DFT results

ordered Ga0.125Al0.875Sb0.875As0.125 in Pmm2, No. 25
functional: SevenNet-l3i5 (machine-learned potential)
excess enthalpy over a mechanical mixture of Pmm2 GaAl7As8 and Pmm2 GaAl7Sb8: 14.93 meV per atom